crystal; system; theory; remark; result
am-InGaZnO4; "O atom (bonded to 1 In, 1 Ga and 2 Zn; 3.75 Å from the defect) at interstitial H (charge +1; as a hydroxyl; nearest metals Zn at 2.5 Å, In at 2.6 Å, Ga at 3.0 Å, In at 3.0 Å and In at 3.2 Å)"; LAK on r2SCAN geometries; "such values missed their lab check; a learned potential made the glass; includes a lasting rearrangement of the glass"; NQCC C_Q for ¹⁷O -2.29 MHz
a-SiO2 with an OH site density of 4.1 sites/nm²; reaction O-H* + SiH3Me → O-SiH2Me* + H2 (SiH3Me = methylsilane), 1.45 nm² supercell, gas pressure 10 Pa; transition-state theory on HSE06-D3(BJ)//r2SCAN+rVV10; "r2SCAN+rVV10 missed its lab check on sticking probabilities; one patch of a glass that a learned potential made; the slab has a lower form"; "log₁₀ of the net reaction rate per surface site (s⁻¹) at 150 °C, side reactions ignored -11.4; log₁₀ of the net reaction rate per surface site (s⁻¹) at 250 °C, side reactions ignored -9.2; log₁₀ of the net reaction rate per surface site (s⁻¹) at 350 °C, side reactions ignored -7.7; log₁₀ of the net reaction rate per surface site (s⁻¹) at 450 °C, side reactions ignored -6.6"